| formula | symmetry | system | theory | remark | result |
|---|---|---|---|---|---|
| w-aluminum nitride | - | Si_{Al}–Ti_{Al} complex, charge 0, spin 1, about C1 symmetry, nucleus: Al with 4 N at 1.83 to 1.90 Å, 3.16 Å from the atom with the most spin | DD-PBE0 on HSE06 geometries | - | quadrupole coupling eQVzz/h of ²⁷Al -4.21 MHz; net spin on the atom (in its Voronoi cell) 0.009 electrons |
| corundum (alumina) | - | Zn_{Al}–H_{i} complex, charge +1, spin 1/2, about C1 symmetry, nucleus: Al with 6 O at 1.84 to 1.95 Å, 1.93 Å from the atom with the most spin | r²SCAN on HSE06 geometries | the sign means little, as η is near 1 | quadrupole coupling eQVzz/h of ²⁷Al 2.95 MHz |
| alpha-quartz SiO2 | P3221 | Al on Si's site next to Hf on Si's site, charge 0, spin 1/2, about C1 symmetry, nucleus: Al with 4 O at 1.68 to 1.79 Å, part of the defect, 1.79 Å from the atom with the most spin | PBEsol on HSE06 geometries | HSE06, which gave the structure, may spread the hole too far | quadrupole coupling eQVzz/h of ²⁷Al 13.4 MHz; net spin on the atom (in its Voronoi cell) -0.009 electrons |
| tetragonal strontium titanate | I4/mcm, no. 140 | Al_{Ti}–V_{O} complex, charge +2, spin 1/2, on the O site with 4 Sr and 2 Ti at a mean 2.49 Å, about C1 symmetry, nucleus: Al with 5 O at 1.78 to 1.85 Å, part of the defect, 1.84 Å from the atom with the most spin | DD-PBE0 on HSE06 geometries | some of the distortion may be the host's own | quadrupole coupling eQVzz/h of ²⁷Al 5.43 MHz; net spin on the atom (in its Voronoi cell) -0.013 electrons |
| ordered Hf0.5Zr0.5O2 | Pc, no. 7 | Al_{Zr}–Y_{Zr} complex, polar orthorhombic phase, Hf and Zr in alternate (001) planes, charge -1, spin 1/2, about C1 symmetry, nucleus: Al with 6 O at 1.91 to 2.01 Å, part of the defect, 1.91 Å from the atom with the most spin | r²SCAN on HSE06 geometries | this charge is never the stable one | quadrupole coupling eQVzz/h of ²⁷Al -3.95 MHz; net spin on the atom (in its Voronoi cell) -0.010 electrons |
| C | Fd-3m | Al on C's site next to a vacancy of C, charge -2, spin 1/2, about C2h symmetry, nucleus: Al with 6 C at 2.00 to 2.02 Å, part of the defect, 2.02 Å from the atom with the most spin | DFT-HSE06 | - | quadrupole coupling eQVzz/h of ²⁷Al -3.03 MHz; field-gradient asymmetry η 0.01; net spin on the atom (in its Voronoi cell) 0.021 electrons; net s spin on the atom (in its PAW sphere) -0.008 electrons; net p spin on the atom (in its PAW sphere) -0.016 electrons; net d spin on the atom (in its PAW sphere) 0.045 electrons |
| beta-gallium oxide | - | Al_{Ga}–Zn_{Ga} complex, charge +1, spin 1, on the Ga site with 4 O at a mean 1.84 Å and the Ga site with 6 O at a mean 2.00 Å, about C1 symmetry, nucleus: Al with 6 O at 1.87 to 1.99 Å, part of the defect, 1.97 Å from the atom with the most spin | r²SCAN on HSE06 geometries | - | quadrupole coupling eQVzz/h of ²⁷Al 2.76 MHz; net spin on the atom (in its Voronoi cell) -0.006 electrons |
| ferroelectric orthorhombic hafnium oxide | - | Al_{Hf}–F_{O} complex, charge -1, spin 1/2, on the O site with 3 Hf at a mean 2.10 Å, about C1 symmetry, nucleus: Al with 5 O at 1.89 to 2.00 Å and 1 F at 1.94 Å, part of the defect, 3.94 Å from the atom with the most spin | DD-PBE0 on HSE06 geometries | this charge is never the stable one; the electron may be partly the host's own | quadrupole coupling eQVzz/h of ²⁷Al 4.39 MHz; net spin on the atom (in its Voronoi cell) 0.001 electrons |